First-principles data

Calculations on monoclinic Cd3MgTeS2Se in Pm with r2SCAN meta-GGA yield an average distance d_avg from S to the 4 nearest atoms of 2.538 angstrom and an average distance d_avg from Te to the 4 nearest atoms of 2.779 angstrom.